Compound & Space group & Theory & Remark & Excess enthalpy over a mechanical mixture of I-42m NaCd2GaS4 and I-42m NaCd2GaSe4 [meV/atom] \\
\hline
NaCd2GaSe3S & Cm & rVV10 & doubtful: it includes the strain energy of another functional's geometry & 1.567 \\